{"compound": "LuPo", "space_group": "Fm-3m", "method": "r2SCAN+rVV10", "average QTAIM atomic volume of Lu [Å^3]": 17.6, "average QTAIM atomic volume of Po [Å^3]": 41.2}
{"compound": "NaTlUCl6", "space_group": "P-31c", "method": "r2SCAN+U", "total magnetic moment per atom [μ_B/atom]": 0.22}